formula	symmetry	theory	result
Ti2NbMo	Cmcm	r2SCAN	interband ε2 (3 eV) 18; interband ε2 (5 eV) 12
orthorhombic In3SnBr5	P212121, no. 19	r²SCAN+rVV10	electrons per atom (filled shells, In 5s) 1.9; band centre from the valence band top (filled shells, In 5s) -2.67 eV; electrons per atom (filled shells, In 5p) 0.9; electrons per atom (filled shells, Sn 5s) 1.9; band centre from the valence band top (filled shells, Sn 5s) -5.55 eV; electrons per atom (filled shells, Sn 5p) 1.5
monoclinic InCrF4	C2/m, no. 12	r²SCAN+U+rVV10	energy above hull 49 meV/atom; density 4.20 g/cm³
monoclinic MnGe2O6	C2/c, no. 15	r²SCAN+U	energy above hull 122 meV/atom; density 4.58 g/cm³
LiYI3	P21/m	r²SCAN+rVV10	nearest neighbours (Li–I) 2.74 Å; nearest neighbours (Y–I) 3.08 Å
Ti2Pt2GeSi	Pm	r2SCAN	mean Bader basin volume (Ti) 10.1 Å³; mean Bader basin volume (Pt) 24.6 Å³; mean Bader basin volume (Ge) 17.9 Å³; mean Bader basin volume (Si) 15.7 Å³
monoclinic YIn2GeTe4	P2/m, no. 10	r²SCAN+rVV10	mean Bader charge (Y) 1.79 e; mean Bader charge (In) 0.62 e; mean Bader charge (Ge) 0.45 e; mean Bader charge (Te) -0.87 e
monoclinic SrPd2Sn2	C2/m, no. 12	r2SCAN	permittivity at 633 nm (ε1) -5.2; permittivity at 633 nm (ε2) 14